| Compound | Space group | Method | net magnetic moment μ [μB/atom] |
|---|---|---|---|
| MoNi3Pt4 | I4/mmm | r²SCAN | 0.00 |
| Y₆NiRu₅ | Cmmm | r²SCAN | 0.00 |
| CaOsBr₆ | C2/m | r²SCAN+rVV10 | 0.00 |
| K₃Cr₃TaSe₈ | R-3m | r²SCAN+rVV10 | 0.67 |
| La₄IrSb | P2₁/m | r²SCAN | 0.00 |
| La₃Ni₈Rh | R-3m | r²SCAN | 0.15 |
| Mn₃FePd₁₂ | P4/mmm | r²SCAN | 1.20 |
| LaMnN₂ | Pmmn | r²SCAN | 0.00 |
| rock-salt NpBi | - | r²SCAN+rVV10 | 2.00 |
| Tl3CeNp3S8 | R-3m | r²SCAN+rVV10 | 0.80 |
| ScTiCuGa | F-43m | r²SCAN | 0.00 |
| V3Co5 | Cmmm | r²SCAN | 0.58 |
| MnRu4Al3 | P4/mmm | r²SCAN | 0.00 |
| Mn₃Pd₁₂Pt | P4/mmm | r²SCAN | 1.02 |
| Fe₂Co | C2/m | r²SCAN | 2.44 |
| Ni₂RhIr₂ | P-3m1 | r²SCAN | 0.32 |
| Nb₄Co₂N | Fd-3m | r²SCAN | 0.43 |
| Ni₂RhCu | P4/mmm | r²SCAN | 0.57 |
| TlCuInF₆ | Imma | r²SCAN | 0.00 |
| UAl₃C₃ | P6₃/mmc | r²SCAN | 0.00 |
| Na₆CuF₈ | I4/mmm | r²SCAN | 0.07 |
| Cs2NaPuBr6 | Fm-3m | r²SCAN+U | 0.50 |
| Cs4SrNp3O12 | Im-3m | r²SCAN | 0.00 |
| CuNiSe4 | C2/m | r²SCAN | 0.00 |
| HfFeRhSn | F-43m | r²SCAN | 0.00 |
| Mo2Co5Rh | Amm2 | r²SCAN | 0.00 |
| NaCuCo2F8 | Cmmm | r²SCAN+U | 0.39 |
| Ba8Au2P | C2/m | r²SCAN | 0.09 |
| Cu₂HgMnSe₄ | I-42m | r²SCAN | 0.38 |
| Cs₂MoBr₄Cl₂ | C2/m | r²SCAN+U+rVV10 | 0.00 |
| Ru-1212 (Sr₂GdCu₂RuO₈) | P4/mmm | r²SCAN | 0.00 |
| Fe₂Ni₃Rh₄ | C2/m | r²SCAN | 1.32 |